Computed values

r²SCAN+rVV10 run on an antiparallel bilayer of Bi2Se3 with its upper layer shifted 1/6 of the cell's long diagonal from AbCaB BaCbA stacking, sites lettered from the bottom, anions in capitals, AbCaB CbAcB is at 1/3 (remark: not checked against measurements) finished: energy relative to AbCaB CbAcB stacking = 75.17 meV per unit cell, interlayer distance between facing atomic planes = 3.385 angstrom, potential step ΔV (upper minus lower vacuum) = 0.6 mV